formula  system  theory  remark  core-level O 1s binding energy (from the vacuum level of the adsorbate-free surface, calibrated to one measured line) [eV]  core-level O 1s binding-energy shift (relative to the substrate's own line) [eV]
(101) surface of α-cristobalite SiO2 with a single-silanol density of 4.9 nm⁻²  surface O atom (bonded to H and Si, and to V of the adsorbate; 0.2 Å below the adsorbate-free surface's top heavy atom) beside the adsorbed product of the step O-VOCl2* + H → O-VOCl* + HCl (earlier: VOCl3 binds at O-H and loses Cl as HCl), coverage 0.61 per nm²  HSE06 ΔSCF on r²SCAN+rVV10 geometries  its lab check passed, but had no case like this; the product may have lower forms  539.99  2.04